formula; symmetry; system; method; result
BiFe2LaO6; R3; -; PW91; net magnetic moment 0.60 μB/atom
In7P6As; R3m; -0.8% biaxial strain in the (0001) plane; GFN1-xTB (tight binding); volume 26.6 Å³/atom
LaPt2Si2; P4/nmm; -; optB88-vdW+U; density of states within about 0.2 eV of the Fermi level 0.519 states/eV per atom
In3P2As; I-4m2; -; PBE; volume 27.4 Å³/atom
ordered Ge0.9Si0.1; R3m; (0001) plane strained biaxially by -2.4%; Tersoff (force field); "energy relative to the unstrained cell 15.81 meV/atom; mean in-plane stress, positive in tension -4.881 GPa"
CdZnS2; P-6m2; -; LDA; calculated band gap 0.41 eV
AuGeTl; P63mc; -; PBEsol; volume 21.9 Å³/atom
AuPd3Sn4; C2/m; -; MACE-MPA-0 (machine-learned potential); formation energy -0.44 eV/atom
ordered Mg0.5Zn0.5O; P3m1; -; r2SCAN; formation energy -2.25 eV/atom
CeOTe; P3m1; -; HSE06; calculated band gap 0.00 eV
In3GaN4; C2/m; -; GLLB-SC; mean electron effective mass 0.10 m_e
Ta2WC3; C2/m; at 15 GPa; PBEsol; volume 10.3 Å³/atom